MnFe2Ni [No. 166] / HISS / calculated E_gap: 0.00 eV
BaMg2Si2 [I4/mmm], Al substituting for Mg, 1 in 10 / r²SCAN / density of electronic states g(E) within roughly 0.4 eV on either side of the Fermi level: 0.294 states/eV per atom
YTaGe [P4/nmm], (100) surface, 4.0 Å film / r²SCAN / mean nearest-neighbour (NN) spacing: 2.728 angstrom / film thickness t from the outermost nuclear positions: 2.064 angstrom / shortest interatomic distance d_min: 2.681 angstrom
D019 MoCo3 [P63/mmc], Y substituting for Mo, 1 in 6 / PBEsol+DMFT / long-time d-shell moment in the paramagnet (maximum over sites): 0.262 Bohr magnetons / max. instantaneous d moment: 1.772 Bohr magnetons
BaSrPt8B2 [P6/mmm], neutral Ba interstitial, 36-atom cell, from the pure elements / r²SCAN (remark: doubtful: a label or description may not fit the structure that was computed) / defect formation energy: 4.19 eV
SrPd4Ag [No. 216], Cd dopant on an Ag site, Cd doping level: 25% / LDA / density of electronic states g(E) within roughly 0.4 eV on either side of the Fermi level: 0.635 states/eV per atom
Tl2Au4S3 [No. 59], neutral S-on-Au antisite (site 1 of 2), 36-atom supercell / SCAN0 / calculated occupied-unoccupied gap: 1.424 eV / total spin moment per cell: 1 Bohr magnetons / maximum local spin moment: 0.326 Bohr magnetons
TiMo2 [No. 164] / PET-MAD-S 1.6 (machine-learned potential) / volume: 15.8 A^3/atom
FeRhAl2 [No. 123] / r²SCAN / density of electronic states g(E) within roughly 0.2 eV on either side of the Fermi level: 0.609 states/eV per atom / Fermi-surface average of vF: 3.409 10⁵ m/s / DOS spin polarization near EF: -65.59 % / maximum local spin moment: 0.472 Bohr magnetons
Sr3WO6 [No. 148], Mo dopant on a W site (site 1 of 2), 1 out of 4 / HLE17 / calculated width of the largest electronic gap close to EF: 2.795 eV / calculated occupied-unoccupied gap: 2.795 eV
Nb6C5N [No. 162], neutral N-on-C antisite (site 3 of 3), 36-atom supercell / optB88-vdW / density of electronic states g(E) within roughly 0.4 eV on either side of the Fermi level: 0.428 states/eV per atom
La2NbO5 [No. 87], neutral F interstitial, 32-atom cell, chemical potentials of the pure elements / LDA (remark: doubtful: it includes the strain energy of another functional's geometry) / defect formation energy: -2.08 eV
CdGaNO [Pca21], (110) surface, 8.9 Å film / HISS / calculated minimum direct band gap: 2.485 eV
1T-TiS2, Ba dopant on a Ti site, Ba doping level: 25% / LDA / calculated occupied-unoccupied gap: 0.000 eV
Ce2S3, (001) film, about 8 Å thick, with O for the outermost S / GGA-PBEsol / magnetic moment: 0.40 Bohr magnetons per atom
Ag4CdHgBr8 [No. 38] / GFN1-xTB (tight binding) / volume: 33.6 A^3/atom